Simulation summary

Calculations on a Sn-on-Mg antisite defect in tetragonal MgBeSn₂As₄ in I4̄, No. 82 (optimal growth conditions for forming the defect) with r²SCAN+rVV10 with HSE06 band edges (remark: further charges may be stable) yield an energy of defect formation with the Fermi level at the gap centre of 0.47 eV.
Calculations on a substitutional Mg impurity at the Ga site in tetragonal Ga₃AlP₄ in I4̄2m, No. 121 (Wyckoff 4d, x = 0, y = 0.5, z = 0.25, most favourable chemical potentials for this defect) with r²SCAN with HSE06 band edges yield an energy of defect formation with the Fermi level at the gap centre of 0.47 eV.
Calculations on In on Ba's site in Ba3InSe4Br in I4/mcm (site 8h at 0.15 0.65 0, in the growth that favours it most) with r²SCAN+rVV10 with HSE06 band edges (remark: further charges may be stable) yield an energy of defect formation with the Fermi level at the gap centre of 0.48 eV.
With r²SCAN with HSE06 band edges, we obtain for a substitutional N impurity at the O site in monoclinic Pr₄Ga₂O₉ in P2₁/c, No. 14 (at (0.07, 0.75, 0.89), Wyckoff 4e, for the growth condition that minimizes the defect's E_f) an energy of defect formation with the Fermi level at the gap centre of 2.15 eV.
Calculations on a substitutional Sn impurity at the In site in tetragonal InGaN₂ in I4̄2d, No. 122 (μ_i fixed by the host's decomposition phases) with r²SCAN with HSE06 band edges yield an energy of defect formation with the Fermi level at the gap centre of -0.63 eV.
Calculations on a Te monovacancy in cubic HgCd₃Te₄ in P4̄3m, No. 215 (optimal growth conditions for forming the defect) with r²SCAN+rVV10 with HSE06 band edges (remark: further charges may be stable) yield an energy of defect formation with the Fermi level at the gap centre of 1.86 eV.
With r²SCAN with HSE06 band edges, we obtain for a substitutional C impurity at the O site in cubic Li₂Mg₂P₃O₉N in P2₁3, No. 198 (Wyckoff position 12b (-0.01, 0.63, 0.1), chemical potentials fixed by the host's decomposition products) an energy of defect formation with the Fermi level at the gap centre of 5.32 eV.
With r²SCAN+rVV10 with HSE06 band edges, we obtain for a substitutional K impurity at the Ba site in orthorhombic BaTeS₃ in Pnma, No. 62 (optimal growth conditions for forming the defect) an energy of defect formation with the Fermi level at the gap centre of -0.18 eV.
With r²SCAN+rVV10 with HSE06 band edges, we obtain for a Bi monovacancy in anti-Ruddlesden–Popper Ca₄Bi₂O (optimal growth conditions for forming the defect) an energy of defect formation with the Fermi level at the gap centre of 0.64 eV.
With r²SCAN with HSE06 band edges, we obtain for Mg on Sc's site in YSc5N6 in C2/m (site 4g at 0 0.33 0, in the growth that favours it most) an energy of defect formation with the Fermi level at the gap centre of 0.75 eV.
Calculations on a substitutional F impurity at the S site in monoclinic W₂SeS₃ in Pm, No. 6 (Wyckoff position 1b at (-0.0, 0.5, 0.75), most favourable chemical potential limit for the defect) with r²SCAN+rVV10 with HSE06 band edges yield an energy of defect formation with the Fermi level at the gap centre of 1.79 eV.
With r²SCAN+rVV10 with HSE06 band edges, we obtain for a native Se interstitial in orthorhombic HgZn₃Se₄ in Pmn2₁, No. 31 (optimal growth conditions for forming the defect) an energy of defect formation with the Fermi level at the gap centre of 1.69 eV.
Calculations on S vacancy in Hg4SeS3 in Pmn21 (site 4b at 0.25 0.33 0.11, in the growth that favours it most) with r²SCAN+rVV10 with HSE06 band edges (remark: further charges may be stable) yield an energy of defect formation with the Fermi level at the gap centre of 0.05 eV.
With r²SCAN with HSE06 band edges, we obtain for a substitutional N impurity at the O site in orthorhombic Ba₂Nb₂O₇ in Cmc2₁, No. 36 (Wyckoff position 4a at (0, 0.15, 0.98), chemical potentials most favourable to the defect) an energy of defect formation with the Fermi level at the gap centre of 2.28 eV.
Calculations on H at an interstitial site in orthorhombic BiInS₃ in Pnma, No. 62 (optimal growth conditions for forming the defect) with r²SCAN+rVV10 with HSE06 band edges (remark: further charges may be stable) yield an energy of defect formation with the Fermi level at the gap centre of 0.63 eV.
Calculations on a substitutional Be impurity at the Al site in zinc-blende AlP in F4̄3m, No. 216 (optimal growth conditions for forming the defect) with r²SCAN with HSE06 band edges yield an energy of defect formation with the Fermi level at the gap centre of 0.54 eV.
Calculations on a substitutional vanadium impurity at the Sr site in orthorhombic Sr₂Sn in Pnma, No. 62 (4c site (0.15, 0.25, 0.57), most favorable growth conditions for this defect) with r²SCAN with HSE06 band edges yield an energy of defect formation with the Fermi level at the gap centre of 1.65 eV.
Calculations on a substitutional Sr impurity at the Ag site in trigonal BaAg₂S₂ in P3̄m1, No. 164 (optimal growth conditions for forming the defect) with r²SCAN with HSE06 band edges yield an energy of defect formation with the Fermi level at the gap centre of 1.44 eV.
With r²SCAN with HSE06 band edges, we obtain for a substitutional La impurity at the Sr site in alpha-SrSiO₃ (Wyckoff site 8f, x = 0.09, y = 0.24, z = 0.5, optimal growth conditions for forming this defect) (remark: further charges may be stable) an energy of defect formation with the Fermi level at the gap centre of -1.02 eV.
Calculations on a native Ho interstitial in monoclinic PrHo₃S₆ in P2₁/m, No. 11 (optimal growth conditions for forming the defect) with r²SCAN with HSE06 band edges (remark: further charges may be stable) yield an energy of defect formation with the Fermi level at the gap centre of -0.09 eV.
With r²SCAN with HSE06 band edges, we obtain for a substitutional Si impurity at the Ga site in monoclinic Ag₂Ga₂TeS₃ in C2, No. 5 (optimal growth conditions for forming the defect) an energy of defect formation with the Fermi level at the gap centre of 0.54 eV.
Calculations on H at an interstitial site in orthorhombic Zn₂SnO₄ in Cmmm, No. 65 (optimal growth conditions for forming the defect) with r²SCAN with HSE06 band edges yield an energy of defect formation with the Fermi level at the gap centre of -0.95 eV.
Calculations on a Te monovacancy in orthorhombic Sr₃TeS₂ in Immm, No. 71 (optimal growth conditions for forming the defect) with r²SCAN+rVV10 with HSE06 band edges (remark: further charges may be stable) yield an energy of defect formation with the Fermi level at the gap centre of -0.69 eV.
With r²SCAN with HSE06 band edges, we obtain for a substitutional Zn impurity at the Mg site in antifluorite Mg₂C (optimal growth conditions for forming the defect) an energy of defect formation with the Fermi level at the gap centre of 0.79 eV.